DFT results

compound, space group, case, theory, remark, result
La-Hf-Ir compound LaHf2Ir2, "I4/mmm, No. 139", (103) facet, r2SCAN, -, work function 3.31 eV
CeZr6Sn16TcO48, P3, -, r2SCAN, the magnetic order is undecided, magnetic moment 0.04 μB per atom
calcium beryllium antimonide CaBe2Sb2, "P-3m1, No. 164", -, r²SCAN+rVV10, -, formation energy -0.40 eV per atom
ordered W3Ge0.5Si0.5, "P4mm, No. 99", -, r2SCAN, -, calculated band gap 0.00 eV
lithium zirconate, "C2/m, No. 12", missing O atom (v_O), "the study of a defect (r²SCAN, against HSE06's band edges)", -, mid-gap formation energy of an O vacancy at the oxygen-poor limit -0.97 eV
sodium chromium fluoride NaCrF6, "R-3, No. 148", (110) facet, r²SCAN+U, -, surface energy 0.12 J/m²
Co2VSi, Fm-3m, -, r2SCAN, -, formation energy -0.47 eV per atom
InNb4Te4Se4, R3m, (01-12) surface, "HSE06, as a correction to r²SCAN+rVV10", -, ionisation energy by HSE06 5.52 eV; electron affinity by HSE06 4.56 eV
lithium niobate-type magnesium titanate(10-14), -, -, r2SCAN, may be polar, surface energy 2.62 J/m²
titanium molybdenum nitride Ti25Mo5N29, "P4/m, No. 83", -, r2SCAN, -, bulk modulus 302 GPa
thallium titanium tantalum oxide TlTiTaO6, "P2_1/c, No. 14", (113) facet, r²SCAN+U, -, surface energy 1.07 J/m²
LuTi8O6, P2/m, -, r2SCAN, -, volume 12.6 Å³ per atom